crystal	symmetry	system	method	work function φ [eV]
Ni2CoV3	P4/mmm, tetragonal	(110) face, 7.1 Å thick layer	r2SCAN	4.43
ZrHfAs2S2	Imm2, orthorhombic	(100) face, 3.6 Å thick layer	PBEsol	3.98
Rh8Al	I4/mmm	(110) surface, 17.0 Å film	r2SCAN+D3(BJ)	4.95
NbTa2ZrN4	P4mm, tetragonal	(110) face, 11.0 Å thick layer	r2SCAN+D3(BJ)-ATM+SOC	2.62